{"compound": "the gas-phase insertion MoOCl3 + SiF2 → MoO(SiClF2)Cl2", "method": "ωB97M-V//ωB97X-D3(BJ)", "quantum tunnelling correction factor at 100 °C from the Eckart model for the highest transition state": 1, "quantum tunnelling correction factor at 200 °C from the Eckart model for the highest transition state": 1, "quantum tunnelling correction factor at 300 °C from the Eckart model for the highest transition state": 1, "quantum tunnelling correction factor at 400 °C from the Eckart model for the highest transition state": 1}
{"compound": "baddeleyite (zirconium oxide)", "system": "gallium atom occupying a zirconium lattice site neighboring a nitrogen atom occupying an oxygen lattice site, charge -1, spin 1/2, on the O site with 3 Zr at a mean 2.09 Å, about C1 symmetry, nucleus: N with 1 Ga at 1.98 Å and 2 Zr at 2.20 to 2.21 Å, part of the defect and with the most spin", "method": "HSE06 hybrid DFT", "remark": "this charge is never the stable one", "¹⁴N principal hyperfine coupling constant (smallest in magnitude) [MHz]": -15.8, "¹⁴N principal hyperfine coupling constant (middle by magnitude) [MHz]": -16.1, "¹⁴N HFC tensor principal value of greatest magnitude [MHz]": 98.1, "core-polarization contribution to the ¹⁴N isotropic hyperfine coupling constant [MHz]": -38.9}
{"compound": "alpha-aluminium oxide", "system": "bismuth atom occupying an aluminum lattice site, charge +2, no free-carrier scattering, 1e20 defects/cm³, 300 K, relaxation-time approximation", "method": "HSE06 (partly with r2SCAN force constants) + T-matrix and Boltzmann transport", "remark": "the same calculation in r2SCAN missed its lab check on dopants that give free carriers; the defect's scattering is probably a little low; may not be converged in the phonon mesh", "frequency up to which the spectral thermal conductivity integrates to 50% of κ_lat [THz]": 5.4, "phonon mean free path ℓ at which the normalised accumulated κ is 50% [nm]": 25}
{"compound": "silicon (Si)", "system": "substitutional nickel, charge -1, 1 unpaired electron, no free-carrier scattering, 1e20 defects/cm³", "method": "r2SCAN + T-matrix and Boltzmann transport", "remark": "this method missed its lab check on dopants that give free carriers; leaves out scattering by the defect's spin or reorientation; rough, as its electronic state depends on the k-points; sensitive to a small gap between the defect's levels", "κph at room temperature for a 20 nm phonon-boundary scattering length [W m-1 K-1]": 11.6, "κph at room temperature for a 100 nm phonon-boundary scattering length [W m-1 K-1]": 19.7, "κph at room temperature for a 1000 nm phonon-boundary scattering length [W m-1 K-1]": 26.3}